According to r²SCAN (VASP), Zr on Ag's site at the coherent twin boundary on (111) in Ag (Fm-3m) (remark: this method missed its lab check) has a change in fault energy per 1% of sites, estimated for a dilute random solid solution of 0.5 mJ/m².